Calculated properties

Task: estimate the PBEsol + transition-state theory with r2SCAN vibrations result for Al-W divacancy in Al5W (P6322) (remark: the same calculation in r2SCAN missed its lab check on diffusion in compounds; a lower path may exist).
Answer: log10 of the defect diffusivity in the basal plane in cm²/s at 300 °C -32.4

Q: What does LDA on r2SCAN+rVV10 geometries give for a shorted capacitor of monoclinic (P21/c) HfO2 (001) between Si-ended CoSi2(001) electrodes (8 cation planes thick, clamped to the polar phase's lattice, twofold axis a along the polar phase's long axis, fluorite-type CoSi2 strained to fit the film, abrupt single-domain model) (remark: the same calculation in HSE06 missed its lab check; the electrode is strained by up to 5.6%)?
A: The interfacial E_C − E_F (top and bottom average) is 0.53 eV and the hole injection barrier averaged over the top and bottom electrodes is 3.42 eV.

Task: estimate the r2SCAN meta-GGA result for an O atom (bonded to 1 In, 1 Ga and 2 Zn; 3.21 Å from the defect) at an O vacancy holding one H (charge +1; as H on metal; the missing O was bonded to 3 Ga and 1 Zn; nearest metals Ga at 2.1 Å, Zn at 2.2 Å, Ga at 2.4 Å, Ga at 2.5 Å and Ga at 3.1 Å) in amorphous InGaZnO4 of low density (5.53 g/cm³) (remark: not checked against measurements; a learned potential made the glass; the structure isn't a minimum in HSE06; without the cell's charged background, about 0.2 eV higher per unit of positive charge; with the core hole its sign may differ).
Answer: initial-state contribution to the O 1s binding energy shift from the average over O atoms in the defect-free film 0.74 eV and initial-state ΔBE(O 1s) vs. the same atom without the defect 0.23 eV

Task: estimate the B2GP-PLYP-D3(BJ)//ωB97X-D3(BJ) result for the gas-phase EI fragmentation TaCl2Br + e⁻ → [TaCl2]⁺ + Br + 2e⁻ (remark: not checked against measurements; a ground state's spin is unsure).
Answer: thermochemical threshold at 0 K 11.83 eV